DFT results

ordered In0.5Ga0.5S (R3m, rhombohedral), nanosheet, N = 3 layers
functional: DFT (LDA)
remark: doubtful
ionization potential (IP): 6.36 eV

CaMgO4 (P21/c), (001) surface, 5.2 Å film
functional: DFT (LDA)
ionization potential (IP): 4.99 eV

SnHfO4 (Cmmm), (100) surface, 10.2 Å film
functional: DFT-r2SCAN
ionization potential (IP): 7.53 eV

zinc-blende aluminum monophosphide (F-43m, cubic), (110)-oriented surface, 7.8-Å-thick slab
functional: TPSS
ionization potential (IP): 5.85 eV

SnZnSe2 (R3m, rhombohedral), nanosheet, N = 3 layers
functional: DFT-PBE
remark: doubtful
ionization potential (IP): 4.01 eV

CaCuAlSb2 (P3m1), (11-20) surface, 8.8 Å film
functional: DFT-PBEsol
ionization potential (IP): 3.90 eV

In3As2Sb (P3m1, trigonal), (11-20)-oriented surface, 4.4-Å-thick slab
functional: PBE+D3
ionization potential (IP): 4.89 eV

rutile tin(IV) oxide (P4_2/mnm, tetragonal), (001)-oriented surface, 4.8-Å-thick slab
functional: HSE06@PBE
ionization potential (IP): 7.62 eV
measured: SnO2 (P42/mnm): ionisation energy 7.9 eV

WSSe (R3m), sheet, 5 layers
functional: optB86b-vdW
remark: doubtful
ionization potential (IP): 5.73 eV

c-boron nitride, (110)-oriented surface, 5.1-Å-thick slab
functional: WC
ionization potential (IP): 6.37 eV

In2Al2N3As (Cm, monoclinic), (010)-oriented surface, 3.5-Å-thick slab
functional: DFT (LDA)
ionization potential (IP): 5.52 eV

Ga2GeTe (R3m, rhombohedral), (11-20)-oriented surface, 4.2-Å-thick slab
functional: r2SCAN+D3(BJ)
ionization potential (IP): 5.22 eV

PbSnSSe (R3m, rhombohedral), (11-20)-oriented surface, 8.4-Å-thick slab
functional: DFT-r2SCAN
ionization potential (IP): 4.60 eV

InGa3Se4, sheet
functional: DFT-HSE06
remark: doubtful
ionization potential (IP): 6.27 eV

B1 aluminium nitride, (001)-oriented surface, 6.1-Å-thick slab
functional: rVV10
ionization potential (IP): 4.99 eV
measured: AlN (P63mc): ionisation energy 9.5 eV (air-exposed epitaxial film, unchanged after sputter and anneal, synchrotron ARUPS)

MgZnTe2 (P3m1), (11-20) surface, 4.4 Å film
functional: DFT-PBEsol
ionization potential (IP): 5.84 eV